Within PBEsol on rescaled r²SCAN geometries, decohesion between adjacent (10-11) planes in SiO2 in P3121, trigonal (low-quartz structure, puckered cut whose two faces mesh to a depth of 0.76 Å, O atoms topmost on each) (remark: not checked against measurements; this cut was chosen for its relaxed work, and a flat one may break fewer bonds; the indices depend on the axes' setting, which may be turned 180° about c from the usual one) is found to have a rigid work of separation (both faces together, unrelaxed) of 5.64 J/m² and a peak traction (in rigid separation, estimated at r2SCAN's peak opening) of 43.0 GPa.
Within RPBE on rescaled r²SCAN geometries, decohesion between adjacent (100) planes in TaN in Fm-3m, cubic (cleavage across an interplanar gap of 2.20 Å, exposing Ta and N atoms on each side) (remark: not checked against measurements; may be of another magnetic state; in r2SCAN the structure is unstable, or nearly so, even before it's strained) is found to have a rigid work of separation (both faces together, unrelaxed) of 2.93 J/m² and a peak traction (in rigid separation, estimated at r2SCAN's peak opening) of 31.5 GPa.
the bcc Mo(110)/melt-quenched Mo2O5/bcc Mo(110) junction with a Mo2O5 thickness of about 4 Å (lowest total energy among 3 small samples, stack order bottom → top, close-packed rows aligned parallel) was studied in r2SCAN (remark: this method missed its lab check; a learned potential made the glass; the film has reacted with the leads), where its rigid work of separation (at the weakest rigid cut) equals 3.48 J/m², its relaxed work of separation (at the weakest rigid cut) equals 1.00 J/m², its rigid work of separation (between the lower Mo and the Mo2O5) equals 8.17 J/m² and its rigid work of separation (between the Mo2O5 and the upper Mo) equals 6.53 J/m².
the bcc Mo(110)/melt-quenched W5Si3/bcc Mo(110) junction with a W5Si3 thickness of about 10 Å (lowest total energy among 3 small samples, stack order bottom → top, close-packed rows aligned parallel) was studied in PBEsol (remark: the same calculation in r2SCAN missed its lab check; a learned potential made the glass; the film is partly ordered), where its rigid work of separation (at the weakest rigid cut) equals 5.06 J/m², its relaxed work of separation (at the weakest rigid cut) equals 4.18 J/m², its rigid work of separation (between the lower Mo and the W5Si3) equals 5.81 J/m² and its rigid work of separation (between the W5Si3 and the upper Mo) equals 5.71 J/m².
the fcc Rh(111) / ~15 Å melt-quenched TiN / fcc Rh(111) junction (most stable of 3 small sampled cells, bottom-to-top order, close-packed rows aligned, the two electrodes aligned) was studied in RPBE (remark: the same calculation in r2SCAN missed its lab check; a learned potential made the glass; the film is partly ordered), where its rigid work of separation (at the weakest rigid cut) equals 2.83 J/m², its relaxed work of separation (at the weakest rigid cut) equals 2.70 J/m², its rigid work of separation (between the lower Rh and the TiN) equals 4.63 J/m² and its rigid work of separation (between the TiN and the upper Rh) equals 4.06 J/m².
Within r2SCAN, the CsCl-type RuAl(110) / about 10 Å of melt-quenched Ta3SiN2 / CsCl-type RuAl(110) junction (lowest total energy among 3 small samples, stack order bottom → top, close-packed rows aligned parallel) (remark: this method missed its lab check; a learned potential made the glass; it has moments that may be an artifact) is found to have a rigid work of separation (at the weakest rigid cut) of 4.35 J/m², a relaxed work of separation (at the weakest rigid cut) of 4.27 J/m², a rigid work of separation (between the lower RuAl and the Ta3SiN2) of 4.54 J/m² and a rigid work of separation (between the Ta3SiN2 and the upper RuAl) of 4.47 J/m².
Decohesion between adjacent (110) planes in TiO2 in P42/mnm, tetragonal (structure type: rutile, bulk interlayer distance at the cut: 0.71 Å, termination: O on each side) was studied in r²SCAN+rVV10 on r²SCAN geometries (remark: not checked against measurements), where its rigid work of separation (both faces together, unrelaxed) equals 3.75 J/m² and its peak traction (in rigid separation, estimated at r2SCAN's peak opening) equals 27.6 GPa.
Within RPBE, the bcc W(110)/melt-quenched W2N/bcc W(110) junction with a W2N thickness of about 10 Å (lowest total energy among 3 small samples, stack order bottom → top, close-packed rows aligned parallel) (remark: the same calculation in r2SCAN missed its lab check; a learned potential made the glass; the film has reacted with the leads) is found to have a rigid work of separation (at the weakest rigid cut) of 4.77 J/m², a relaxed work of separation (at the weakest rigid cut) of 2.39 J/m², a rigid work of separation (between the lower W and the W2N) of 5.59 J/m² and a rigid work of separation (between the W2N and the upper W) of 6.00 J/m².
Within r2SCAN, the fcc Rh(111) / ~10 Å melt-quenched Ta3SiN2 / fcc Rh(111) junction (most stable of 3 small sampled cells, bottom-to-top order, close-packed rows aligned, the two electrodes aligned) (remark: this method missed its lab check; a learned potential made the glass) is found to have a rigid work of separation (at the weakest rigid cut) of 3.61 J/m², a rigid work of separation (between the lower Rh and the Ta3SiN2) of 4.95 J/m² and a rigid work of separation (between the Ta3SiN2 and the upper Rh) of 5.64 J/m².
Within RPBE, Ru(hcp)(0001) / a-W5Si3, about 10 Å, melt-quenched / Ru(hcp)(0001) (lowest total energy among 3 small samples, stack order bottom → top, close-packed rows aligned parallel) (remark: the same calculation in r2SCAN missed its lab check; a learned potential made the glass) is found to have a rigid work of separation (at the weakest rigid cut) of 4.30 J/m², a relaxed work of separation (at the weakest rigid cut) of 3.35 J/m², a rigid work of separation (between the lower Ru and the W5Si3) of 4.53 J/m² and a rigid work of separation (between the W5Si3 and the upper Ru) of 4.45 J/m².
the CsCl-type NiAl(110) / about 10 Å of melt-quenched W2N / CsCl-type NiAl(110) junction (the lowest in energy of 3 small samples, listed from the bottom up, close-packed rows parallel) was studied in RPBE (remark: the same calculation in r2SCAN missed its lab check; a learned potential made the glass; the film has reacted with the leads), where its rigid work of separation (at the weakest rigid cut) equals 2.46 J/m², its relaxed work of separation (at the weakest rigid cut) equals 1.27 J/m², its rigid work of separation (between the lower NiAl and the W2N) equals 2.46 J/m² and its rigid work of separation (between the W2N and the upper NiAl) equals 3.62 J/m².
the Si-terminated fluorite CoSi2(111) / about 10 Å of melt-quenched TaN / Si-terminated fluorite CoSi2(111) junction (the lowest in energy of 3 small samples, listed from the bottom up, close-packed rows parallel, the two leads aligned) was studied in PBEsol (remark: the same calculation in r2SCAN missed its lab check; a learned potential made the glass), where its rigid work of separation (at the weakest rigid cut) equals 3.53 J/m², its relaxed work of separation (at the weakest rigid cut) equals 2.94 J/m², its rigid work of separation (between the lower CoSi2 and the TaN) equals 3.53 J/m² and its rigid work of separation (between the TaN and the upper CoSi2) equals 4.46 J/m².
the bcc Mo(110) / about 10 Å of melt-quenched Ta3SiN2 / bcc Mo(110) junction (the lowest in energy of 3 small samples, listed from the bottom up, close-packed rows parallel) was studied in PBEsol (remark: the same calculation in r2SCAN missed its lab check; a learned potential made the glass), where its rigid work of separation (at the weakest rigid cut) equals 5.23 J/m², its relaxed work of separation (at the weakest rigid cut) equals 3.54 J/m², its rigid work of separation (between the lower Mo and the Ta3SiN2) equals 5.62 J/m² and its rigid work of separation (between the Ta3SiN2 and the upper Mo) equals 5.62 J/m².
the bcc Mo(110) / about 10 Å of melt-quenched TaN / fcc Cu(111) junction (the lowest in energy of 3 small samples, listed from the bottom up, matched at 11:14 surface cells, strained by up to 1.7%, each crystal's close-packed rows turned from the last one's by 4°) was studied in r2SCAN (remark: this method missed its lab check; a learned potential made the glass), where its rigid work of separation (at the weakest rigid cut) equals 2.96 J/m², its relaxed work of separation (at the weakest rigid cut) equals 2.82 J/m², its rigid work of separation (between the lower Mo and the TaN) equals 5.21 J/m² and its rigid work of separation (between the TaN and the upper Cu) equals 3.37 J/m².
Within RPBE, the CsCl-type NiAl(110) / about 10 Å of melt-quenched Ta2N / CsCl-type NiAl(110) junction (lowest total energy among 3 small samples, stack order bottom → top, close-packed rows aligned parallel) (remark: the same calculation in r2SCAN missed its lab check; a learned potential made the glass; the film is partly ordered) is found to have a rigid work of separation (at the weakest rigid cut) of 2.69 J/m², a relaxed work of separation (at the weakest rigid cut) of 1.97 J/m², a rigid work of separation (between the lower NiAl and the Ta2N) of 3.37 J/m² and a rigid work of separation (between the Ta2N and the upper NiAl) of 2.69 J/m².
Within r2SCAN, the bcc Mo(110) / about 7 Å of melt-quenched MoO2 / fcc Rh(111) junction (the lowest in energy of 3 small samples, listed from the bottom up, matched at 14:15 surface cells, strained by up to 1.7%, each crystal's close-packed rows turned from the last one's by 11°) (remark: this method missed its lab check; a learned potential made the glass) is found to have a rigid work of separation (at the weakest rigid cut) of 1.64 J/m², a relaxed work of separation (at the weakest rigid cut) of 0.82 J/m², a rigid work of separation (between the lower Mo and the MoO2) of 9.70 J/m² and a rigid work of separation (between the MoO2 and the upper Rh) of 5.63 J/m².